Calculated properties

r²SCAN predicts that AgTiF$_{6}$ (001) in P$\bar{1}$ (terminated by half a layer of Ag, with 2 F beneath) has a magnetization integrated within the sphere around each topmost Ag atom of 0.56 Bohr magnetons.

r²SCAN gives Co$_{4}$Ir$_{5}$ (010) in Immm (terminated by Ir (out of Co$_{2}$Ir), with 2 Co (out of Co$_{2}$Ir), 3 Ir, Co$_{2}$Ir, Co$_{2}$Ir and 3 Ir beneath) a magnetization integrated within the sphere around each topmost Co atom of 2.08 Bohr magnetons and a magnetization integrated within the sphere around each topmost Ir atom of 0.00 Bohr magnetons.

r²SCAN predicts that the (001) surface of Mn2B3 in Cmcm (ending in Mn2B3 over Mn2B3) has a magnetization integrated within the sphere around each topmost Mn atom of 3.20 Bohr magnetons.

r²SCAN gives the (110) surface of Fe3Ir in Fm-3m (ending in Fe3Ir over Fe3Ir) a magnetization integrated within the sphere around each topmost Fe atom of 3.16 Bohr magnetons and a magnetization integrated within the sphere around each topmost Ir atom of 0.87 Bohr magnetons.

r²SCAN+U predicts that LiLa$_{4}$NiO$_{8}$ (110) in Cmmm (terminated by half a layer of Li, with La beneath) has a magnetization integrated within the sphere around each topmost Ni atom of 0.93 Bohr magnetons.

r²SCAN gives GdNiGe$_{3}$ (010) in Cmmm (terminated by 2 Ge, with Ni beneath) a magnetization integrated within the sphere around each topmost Gd atom of 7.13 Bohr magnetons.

r²SCAN+U predicts that K$_{2}$FeP$_{2}$O$_{7}$ (101) in P$\bar{4}$2$_{1}$m (terminated by half a layer of O, with K, half a layer of O and PO beneath) has a magnetization integrated within the sphere around each topmost Fe atom of 3.32 Bohr magnetons.

r²SCAN predicts that the (131) surface of Fe5B6 in Cmmm (ending in B over Fe2B2) has a magnetization integrated within the sphere around each topmost Fe atom of 2.35 Bohr magnetons.

r²SCAN gives Ba$_{3}$SrRu$_{2}$O$_{9}$ (010) in C2/c (terminated by 2 Ba (out of Ba$_{2}$Ru$_{2}$), with 2 O, 2 O, 2 Ru (out of Ba$_{2}$Ru$_{2}$) and 4 O beneath) a magnetization integrated within the sphere around each topmost Ru atom of 1.30 Bohr magnetons.

r²SCAN+U gives Rb$_{4}$Fe$_{2}$O$_{5}$ (11$\bar{1}$) in C2/c (RbO-terminated, with Rb beneath) a magnetization integrated within the sphere around each topmost Fe atom of 3.60 Bohr magnetons.

r²SCAN gives TiCuIn (001) in Cmcm (TiCuIn-terminated, with TiCuIn beneath) a magnetization integrated within the sphere around each topmost Ti atom of 0.99 Bohr magnetons.

r²SCAN+U predicts that the (1-11) surface of SrCo2(PO4)2 in P-1 (ending in O over Co) has a magnetization integrated within the sphere around each topmost Co atom of 2.43 Bohr magnetons.

r²SCAN+rVV10 gives Mn$_{2}$NbSe$_{6}$ (20$\bar{1}$) in C2/m (terminated by 2 Se, with Se beneath) a magnetization integrated within the sphere around each topmost Mn atom of 3.40 Bohr magnetons and a magnetization integrated within the sphere around each topmost Nb atom of 0.34 Bohr magnetons.

r²SCAN predicts that beta-V$_{4}$As$_{3}$ (20$\bar{1}$) (terminated by half a layer of V, with VAs beneath) has a magnetization integrated within the sphere around each topmost V atom of 2.28 Bohr magnetons.

r²SCAN+U predicts that the (20-1) surface of double perovskite Sr2NiTeO6 in C2/m (ending in half a plane of Ni over SrO2) has a magnetization integrated within the sphere around each topmost Ni atom of 1.53 Bohr magnetons.

r²SCAN+U gives the (010) surface of GaV2O6 in Cm (ending in GaV2O6 over GaV2O6) a magnetization integrated within the sphere around each topmost V atom of 0.69 Bohr magnetons.